Simulation summary

TiS2 [P-3m1], ε_biax = +2.4% in the (0001) plane by PBE+D2 => lowest Γ-point phonon frequency excluding acoustic modes (imaginary reported as negative) 105.2 1/cm
Ru [Im-3m] by DFT-r2SCAN => N(E) within ~0.2 eV of E_F 1.790 states/eV per atom, mean Fermi velocity ⟨v_F⟩ 3.999 10⁵ m/s